First-principles data

compound  space group  case  method  remark  result  experiment
orthorhombic Y<sub>8</sub>ON<sub>3</sub>  C222, no. 21  -  r2SCAN  -  atomic volume 20.7 Å^3/atom  -
monoclinic tantalum tungsten rhenium sulfide (TaWReS<sub>6</sub>)  Cm, no. 8  -  SevenNet-0+D3(BJ) (machine-learned potential)  -  min. optical phonon freq. at Γ (imag. as negative) 51.07 cm^-1  -
monoclinic ordered Ge<sub>0.75</sub>Si<sub>0.25</sub>(100) surface  P2<sub>1</sub>/m, no. 11  hydrogen-terminated film, 13.7 Å thick  r2SCAN  -  ionization potential (IP) 4.47 eV  -
Ge7S2Se4Te  R3m  Cl substituting for Te, 1 in 4  r2SCAN+SOC  doubtful: it includes the strain energy of another functional's geometry  substitutional energy -0.07 eV  -
rhombohedral barium strontium chromium oxide (Ba<sub>2</sub>SrCr<sub>2</sub>O<sub>8</sub>)  R3m, no. 160  neutral Ba monovacancy (6-fold site), periodic cell with 26 atoms  PBEsol  -  density of states within about 0.4 eV of the Fermi energy 0.401 states/eV per atom; near-E<sub>F</sub> spin polarization 57.30 %; total magnetization of the cell 1.999 Bohr magnetons; maximum atom-resolved spin moment 0.683 Bohr magnetons  -
monoclinic Hf<sub>2</sub>TiSe<sub>2</sub>Te<sub>4</sub>  C2/m, no. 12  -  HSE06+D3(BJ)  -  density of states within about 0.2 eV of the Fermi energy 0.140 states/eV per atom  -
tetragonal gallium phosphide (GaP)  P4<sub>2</sub>/mnm, no. 136  (001) surface, 7.7 Å thin film  HSE12  -  ionization potential (IP) 6.12 eV  GaP (F-43m): ionisation energy 6.05 eV
trigonal cobalt palladium antimonide (CoPdSb<sub>2</sub>)  P-3m1, no. 164  (10-10) surface, 13.7 Å thin film  HSE06  doubtful: it includes the strain energy of another functional's geometry  surface energy γ 0.94 J/m²  -